First-principles data

r2SCAN meta-GGA predicts that CaAc₂IrO₆ [P2₁/c] has an E_VBM − E_VBM(opposite spin) of 0.22 eV and a conduction band edge splitting ΔE_c between spin channels of 2.73 eV.

r²SCAN+U predicts that Li₄CoF₆ [Cmcm] has an E_VBM − E_VBM(opposite spin) of 1.02 eV and a conduction band edge splitting ΔE_c between spin channels of 1.55 eV.

r²SCAN+rVV10 gives C8H10CoN4O6S2 [P-1] an E_VBM − E_VBM(opposite spin) of 0.32 eV and a conduction band edge splitting ΔE_c between spin channels of 0.97 eV.

r²SCAN+U predicts that Rb₂Fe(SO₄)₂·6H₂O Tutton salt has an E_VBM − E_VBM(opposite spin) of 1.41 eV and a conduction band edge splitting ΔE_c between spin channels of 0.02 eV.

r²SCAN+U gives Na₃LiCuTeO₆ [C2] an E_VBM − E_VBM(opposite spin) of 0.15 eV and a conduction band edge splitting ΔE_c between spin channels of 0.77 eV.

r²SCAN+rVV10 predicts that Rb2NpPuSe4 [P2/m] has an E_VBM − E_VBM(opposite spin) of 1.74 eV and a conduction band edge splitting ΔE_c between spin channels of 0.98 eV.

r²SCAN+U predicts that CuGaCrO₄ [P4₁22] has an E_VBM − E_VBM(opposite spin) of 0.95 eV and a conduction band edge splitting ΔE_c between spin channels of 2.43 eV.

r2SCAN meta-GGA gives AmHP4O12 [P-1] an E_VBM − E_VBM(opposite spin) of 2.46 eV and a conduction band edge splitting ΔE_c between spin channels of 2.53 eV.

r²SCAN+U+rVV10 gives Tl₆CoCl₈ [R3̄m] an E_VBM − E_VBM(opposite spin) of 0.11 eV and a conduction band edge splitting ΔE_c between spin channels of 0.11 eV.

r²SCAN+U gives Fe₅O₈ [C2/m] an E_VBM − E_VBM(opposite spin) of 0.32 eV and a conduction band edge splitting ΔE_c between spin channels of 1.06 eV.

r2SCAN meta-GGA predicts that CuNpSe₂ [P2₁/c] has an E_VBM − E_VBM(opposite spin) of 0.52 eV and a conduction band edge splitting ΔE_c between spin channels of 0.28 eV.

r²SCAN+U gives RbAgPuBr₆ [P3̄1c] an E_VBM − E_VBM(opposite spin) of 0.09 eV and a conduction band edge splitting ΔE_c between spin channels of 1.26 eV.

r²SCAN+U predicts that Li2AgUCl8 [P-1] has an E_VBM − E_VBM(opposite spin) of 0.00 eV and a conduction band edge splitting ΔE_c between spin channels of 0.51 eV.

r²SCAN+U+rVV10 predicts that KCaMnCl₆ [C2/c] has an E_VBM − E_VBM(opposite spin) of 0.54 eV and a conduction band edge splitting ΔE_c between spin channels of 2.67 eV.

r²SCAN+U predicts that PbInNpBr₆ [P3̄1c] has an E_VBM − E_VBM(opposite spin) of 0.42 eV and a conduction band edge splitting ΔE_c between spin channels of 0.49 eV.

r²SCAN+U gives InPuBr₄ [C2/c] an E_VBM − E_VBM(opposite spin) of 0.13 eV and a conduction band edge splitting ΔE_c between spin channels of 1.71 eV.